Calculated properties

Q: What does r²SCAN give for the (112) CuAu-I GaAlAs₂ surface?
A: The surface energy is 0.8 J/m².